ordered Sn0.5Ge0.5O2 [Cmmm, #65] by r2SCAN meta-GGA -> density 6.593 g/cm³, mean distance to the nearest neighbour 1.924 Å, lattice constant a 6.437 Å, lattice constant b 6.551 Å, lattice constant c 3.050 Å, mean distance from the Sn site to its 6 nearest neighbours 2.046 Å
ZnHg6Te7 [R3m, #160] by r2SCAN meta-GGA -> density 7.433 g/cm³, mean distance to the nearest neighbour 2.802 Å, lattice constant a 4.603 Å, lattice constant c 78.98 Å, mean distance from the Zn site to its 4 nearest neighbours 2.730 Å
HfW2VC4 [I4/mmm, #139] by r2SCAN meta-GGA -> density 12.76 g/cm³, mean distance to the nearest neighbour 2.156 Å, lattice constant a 4.393 Å, lattice constant c 8.699 Å, mean distance from the W site to its 6 nearest neighbours 2.190 Å
AuB3 [P-6m2, #187] by r2SCAN meta-GGA -> density 10.10 g/cm³, mean distance to the nearest neighbour 1.843 Å, lattice constant a 2.980 Å, lattice constant c 4.907 Å, mean distance from the Au site to its 8 nearest neighbours 2.419 Å